Simulation summary

1. Cu₂Ni₉V₃ (Cmmm, No. 65), (010) surface: RPBE (remark: on (010), C next to Ni, O to Cu and Ni) RPBE energy of CO₂ fragments coadsorbed on neighboring sites 0.52 eV
2. ScNbFeAl3 (P-3m1), (10-11) surface: r²SCAN γ_surf 1.86 J m⁻²
3. HfTh₆CeO₁₆ (F4̄3m, No. 216), (111) surface: r²SCAN (remark: with the H2O split) adsorption energy (E_ads) of H₂O -1.12 eV
4. Hf₆ScN₈ (Fm3̄m, No. 225): r²SCAN ρ_calc 11.30 g/cm3, decomposition energy ΔE_d (compound minus competing phases) 28 meV/atom, cohesive energy (E_coh) 7.29 eV atom⁻¹, density of states at the Fermi level 0.12 per eV per atom